First-principles data

crystal	case	functional	remark	result
wurtzite CoO(0001) with 5.7 bridging OH per nm² (a model of cobalt's native oxide), carrying the product of O-H* + RuCpEt(CO)2 → O-RuEt(CO)2* + CpH	H2 adsorbed, 1.40 nm² cell, gas at 10 Pa	transition-state theory on HSE06-D3(BJ)//r²SCAN+rVV10	not checked against measurements	log10 of the fractional coverage of physisorbed or chemisorbed intact molecules in equilibrium with the gas at 250 °C, not counting reactions -7.4
amorphous SiO$_2$ film surface with an areal OH density of 4.1/nm²	MoCl5 adsorbed on a full inhibitor layer of benzoic acid (bound by PhCOOH + OH* → C7H5O2* + H2O; 3.4 per nm²), 1.45 nm² cell, gas at 10 Pa	transition-state theory on rev-vdW-DF2//r²SCAN+rVV10	not checked against measurements; one patch of a glass that a learned potential made; the slab has a lower form; with estimated vibrations	log10 of the fractional coverage of physisorbed or chemisorbed intact molecules in equilibrium with the gas at 400 °C, not counting reactions -8.7